Computed values

When an F atom (bonded to W, and to Mo of the surface; one of 2 alike) of intact adsorbed WF6 on Mo(110), with half a layer of O in threefold hollows (2×1) (coverage 0.89 per nm²) is calculated with r2SCAN+rVV10, the bonded F–W distance is 2.08 Å, the F–Mo(surf) bond length is 2.17 Å and the height relative to the topmost heavy atom of the surface before adsorption is 1.0 Å.